{"formula": "Bi2InSbTe6", "sg": "Cm", "case": "sheet, 2 layers", "xc": "r2SCAN+D3(BJ)", "remark": "doubtful", "E_vac − E_VBM [eV]": 5.04}